Simulation summary

With one-shot HSE06 on r²SCAN+rVV10 orbitals and geometries, we obtain for a free-standing (101) slab of tetragonal (P42/nmc) HfO$_{2}$ with 6 cation layers (reference cell for hkl: 3.6 × 3.6 × 5.2 Å, adsorbate loading per face: 2 H$_{2}$O per 45 Å²) (remark: not checked against measurements; sensitive to the arrangement of H) a shift in bulk-based ionization potential from the bare-slab value (averaged over both surfaces) of -0.19 eV.

Calculations on a free-standing (010) slab of monoclinic (P21/c) ZrO$_{2}$ with 6 cation layers (2 HCl adsorbed on each surface per 27 Å² cell) with one-shot HSE06 on r²SCAN+rVV10 orbitals and geometries (remark: not checked against measurements; sensitive to the arrangement of H) yield a shift in bulk-based ionization potential from the bare-slab value (averaged over both surfaces) of 0.45 eV.

With one-shot HSE06 on r²SCAN+rVV10 orbitals and geometries, we obtain for a free-standing (101) slab of tetragonal (P42/nmc) Hf$_{0.5}$Zr$_{0.5}$O$_{2}$ with 5 cation layers (cations ordered in alternating Hf and Zr planes, 1 HF added to each face of the 45 Å² surface cell, Miller indices for a 3.6 × 3.6 × 5.2 Å cell) (remark: not checked against measurements; sensitive to the arrangement of H) a shift in bulk-based ionization potential from the bare-slab value (averaged over both surfaces) of 0.22 eV.